First-principles data

transition-state theory on rev-vdW-DF2//r2SCAN+rVV10 gives the reaction N-H* + Ru(tmm)(CO)3 → N-Ru(CO)3(tmm·H)* (Ru(tmm)(CO)3 = tricarbonyl(trimethylenemethane)ruthenium) at a full inhibitor layer of 1,2,4-triazole (bound by triazole + NH2* → C2H2N3* + NH3; 3.4 per nm²), less one molecule per cell, on amorphous Si3N4 with 4.3 NH2 and 4.3 NH per nm² (1.16 nm² cell, gas at 10 Pa) (remark: not checked against measurements; its edge-sharing tetrahedra may be unusually reactive; one patch of a glass that a learned potential made; the slab has a lower form; with estimated vibrations) a log10 of the rate constant from the adsorbed state in s⁻¹ at 250 °C of -4.5.
transition-state theory on HSE06-D3(BJ)//r2SCAN+rVV10 gives the reaction CoCp2 → Co(C5H5)* + C5H5* (CoCp2 = bis(cyclopentadienyl)cobalt) on Cu2O(100) with 5.6 bridging OH per nm² (a model of copper's native oxide) (1.43 nm² cell, gas at 10 Pa) (remark: r2SCAN+rVV10 missed its lab check on sticking probabilities; a higher saddle may lie on the way; a lower path may exist; a spin crossing wasn't calculated; its electronic state is in doubt; with estimated vibrations) a log10 of the rate constant from the adsorbed state in s⁻¹ at 250 °C of -2.2.
transition-state theory on rev-vdW-DF2//r2SCAN+rVV10 gives the reaction [CH3O3S]* + MoCl5 → Cl* + [CH3O3S]MoCl4* at a full inhibitor layer of methanesulfonic acid (bound by MeSO3H → CH3SO3* + ½ H2; 6.1 per nm²), less one molecule per cell, on W(110) (clean surface) (1.48 nm² supercell, gas pressure 10 Pa) (remark: not checked against measurements; the reference layer relaxed to a lower form; with estimated vibrations) a log10 of the rate constant from the adsorbed state in s⁻¹ at 400 °C of -3.8.
transition-state theory on rev-vdW-DF2//r2SCAN+rVV10 gives the reaction SiMe3(NMe2) → SiMe3* + NMe2* (opening one of the surface's Si-O bonds; SiMe3(NMe2) = (dimethylamino)trimethylsilane) on (101) surface of α-cristobalite SiO2 with 4.9 Si–H bonds per nm² (1.63 nm² supercell, gas pressure 10 Pa) (remark: this method missed its lab check on sticking probabilities; with estimated vibrations) a log10 of the rate constant from the adsorbed state in s⁻¹ at 250 °C of -7.9.
transition-state theory on rev-vdW-DF2//r2SCAN+rVV10 predicts that the reaction HfCl4 → HfCl3* + Cl* at a full inhibitor layer of bis(dimethylamino)dimethylsilane (bound by SiMe2(NMe2)2 + H* → SiC4H12N* + C2H7N; 1.7 per nm²) on OH-terminated amorphous HfO2 (6.7 OH nm⁻²) (1.19 nm² supercell, gas pressure 10 Pa) (remark: not checked against measurements; includes a rearrangement of the surface; one patch of a glass that a learned potential made; with estimated vibrations) has a log10 of the rate constant from the adsorbed state in s⁻¹ at 250 °C of 1.6.
transition-state theory on optB88-vdW//r2SCAN+rVV10 gives the reaction HfCp(NMe2)3 → Hf(C5H5)(NMe2)2* + NMe2* (HfCp(NMe2)3 = (cyclopentadienyl)tris(dimethylamido)hafnium) at a full inhibitor layer of aniline (bound by aniline → C6H6N* + ½ H2; 1.9 per nm²) on Ru(0001) (clean surface) (1.57 nm² supercell, gas pressure 10 Pa) (remark: not checked against measurements; an unconfirmed saddle; with estimated vibrations) a log10 of the rate constant from the adsorbed state in s⁻¹ at 250 °C of -14.0.
transition-state theory on HSE06-D3(BJ)//r2SCAN+rVV10 gives the reaction Si-H* + AsH3 → Si-AsH2* + H2 on Si0.5Ge0.5(100)-2×1 surface with one hydrogen atom bonded to each end of every dimer (1.22 nm² supercell, gas pressure 10 Pa) (remark: r2SCAN+rVV10 missed its lab check on sticking probabilities; one random arrangement of the alloy; with estimated vibrations) a log10 of the rate constant from the adsorbed state in s⁻¹ at 250 °C of -7.4.
transition-state theory on HSE06-D3(BJ)//r2SCAN+rVV10 predicts that the reaction Ru(tmm)(CO)3 → Ru(tmm)(CO)2* + CO (Ru(tmm)(CO)3 = tricarbonyl(trimethylenemethane)ruthenium) at a full inhibitor layer of acetic acid (bound by AcOH + OH* → C2H3O2* + H2O; 5.4 per nm²), less one molecule per cell, on OH-terminated amorphous Al2O3 (7.2 OH nm⁻²) (1.11 nm² supercell, gas pressure 10 Pa) (remark: not checked against measurements; from a constrained structure, not a true saddle; one patch of a glass that a learned potential made; the reference layer relaxed to a lower form; the slab has a lower form; with estimated vibrations) has a log10 of the rate constant from the adsorbed state in s⁻¹ at 250 °C of -19.3.